First-principles data

Q: What does HSE06 hybrid DFT give for a 2D slab of GeSb2Te4 [R3m, No. 160] (1 layer) (remark: doubtful)?
A: The E_vac − E_VBM is 5.46 eV.

Q: What does revPBE+D3(BJ) give for a Cu2InGaO4(11-20) slab [P-3m1, No. 164] (8.0 Å film)?
A: The E_vac − E_VBM is 4.51 eV.

Task: estimate the PBE0 result for a 4H-ZnS(11-20) slab [P63mc, No. 186] (9.5 Å film).
Answer: E_vac − E_VBM 7.21 eV
In the lab, ZnS (phase not stated) shows an ionisation energy of 7.5 eV (photothreshold).

Q: What does DFT (PBE) give for a 2D slab of Pb3GeSSe2Te (remark: doubtful)?
A: The E_vac − E_VBM is 4.60 eV.

Task: estimate the DFT (PBEsol) result for the (010) surface of InGaAlN3 [Cm] (9.7 Å film).
Answer: E_vac − E_VBM 5.51 eV

Task: estimate the PBE+D3 result for a KNa2AuO2(001) slab [Pnnm, No. 58] (7.9 Å film).
Answer: E_vac − E_VBM 2.98 eV

Task: estimate the rev-vdW-DF2 result for a 2D slab of tetragonal SnO (3 layers).
Answer: E_vac − E_VBM 4.50 eV
As measured, SnO (P4/nmm) has an ionisation energy of 4.65 eV (film, p-type, measured in air, photoelectron spectroscopy in air).

Q: What does r2SCAN+rVV10 give for the (001) surface of tetragonal BaO2 [I4/mmm] (3.4 Å film)?
A: The E_vac − E_VBM is 4.43 eV.